tungsten thallium fluoride WTlF₆ in R3̄, No. 148 / PET-OMat-S (machine-learned potential) / volume per atom 26 Å^3/atom
Co₂Pt₇ intermetallic in P3̄1m, No. 162 / MACE-MPA-0 (machine-learned potential) / volume per atom 15 Å^3/atom